DFT results

Compound, Symmetry, System, Theory, Remark, Formation enthalpy [eV]
TiNiC, P-62m, "neutral Ti antisite on the Ni site (Ti_Ni), 27-atom supercell, elemental reference states", DFT (PBEsol), -, 0.64
W3MoSe2Te6, P-6m2, "neutral Te vacancy defect (Vac_Te) (site 1 of 3), 36-atom supercell, elemental reference states", r2SCAN meta-GGA, doubtful: it includes the strain energy of another functional's geometry, 2.37
In6Ga2As7Sb, Cm, "neutral As vacancy defect (Vac_As) (site 5 of 7), 48-atom supercell, elemental reference states", r2SCAN+D3(BJ), doubtful: it includes the strain energy of another functional's geometry, 2.88
SrMg2AuGa, I4mm, "neutral Ga vacancy, 25-atom cell, from the pure elements", DFT (PBEsol), -, 0.98
ZnIn5Te8, C2, "neutral In vacancy defect (Vac_In) (site 2 of 4), 28-atom supercell, elemental reference states", r2SCAN+D3(BJ), doubtful: it includes the strain energy of another functional's geometry, 0.66
Ca2Nb3O8, C2/m, "neutral Nb vacancy (site 2 of 2), 26-atom cell, from the pure elements", AM05, doubtful: it includes the strain energy of another functional's geometry, 0.59
La4SnSbSe2, P2/m, "neutral Sb-on-Se antisite (site 2 of 2), 32-atom cell, from the pure elements", r2SCAN+D3(BJ)+SOC, doubtful: it includes the strain energy of another functional's geometry, 1.56
Cd5ZnSeTe5, Cm, "neutral Cu interstitial, 36-atom cell, from the pure elements", MS0, doubtful: it includes the strain energy of another functional's geometry, 1.63
Mo15Co, Pm-3m, "neutral Mo vacancy defect (Vac_Mo) (site 2 of 4), 32-atom supercell, Mo-rich conditions", PET-OMat-S (machine-learned potential), -, 2.89
Cd4HgZnTe6, Cm, "neutral Te vacancy defect (Vac_Te) (site 4 of 6), 36-atom supercell, elemental reference states", PET-OMAD-S (machine-learned potential), -, 1.84
Si3C, P-3m1, "neutral C antisite on the Si site (C_Si) (next to 3 C), 32-atom supercell, Si-rich conditions", HSE06 hybrid DFT, doubtful: it includes the strain energy of another functional's geometry, 4.05
SrY3Zn4, P4/mmm, "neutral Zn-on-Sr antisite, 32-atom cell, from the pure elements", r2SCAN+SOC, doubtful: it includes the strain energy of another functional's geometry, 0.80
Mg6La2Si3, P31m, "neutral Si vacancy, 66-atom cell, from the pure elements", AM05, doubtful: it includes the strain energy of another functional's geometry, 1.77
ordered Hf0.5Zr0.5Ga3, P4/mmm, "neutral Hf antisite on the Ga site (Hf_Ga) (next to 8 Ga and 4 Zr), 32-atom supercell, elemental reference states", r2SCAN meta-GGA, -, -0.05
AgCu19, P-1, "neutral Cu vacancy defect (Vac_Cu) (site 3 of 10), 40-atom supercell, Ag-rich conditions", HSE06 hybrid DFT, doubtful: it includes the strain energy of another functional's geometry, 1.02
SrAl2P2, P63/mmc, "neutral Al antisite on the P site (Al_P), 40-atom supercell, elemental reference states", PET-OMat-S (machine-learned potential), -, 3.33